Simulation summary

Sc7Ni2S2 (space group Imm2, orthorhombic) was studied in r2SCAN meta-GGA, where its average volume per atom equals 18.7 Å³ per atom.
Cu2NiSiO5 (space group C2/m, monoclinic) was studied in r2SCAN+U, with HSE06's ε∞, where its total (electronic + ionic) dielectric constant equals 7.7.